According to PET-OMat-S (machine-learned potential), a neutral V_Si center in tetragonal GaTi₅Si₂ (space group I4/mcm) (32 atoms per supercell, pure elements as reference) has a formation energy of 3.1 eV.

According to r2SCAN+SOC, a neutral Ge vacancy (site 3 of 4) in CaGe2 (space group P-3m1) (36-atom cell, Ge-rich) (remark: doubtful: it includes the strain energy of another functional's geometry) has a formation energy of 2.3 eV.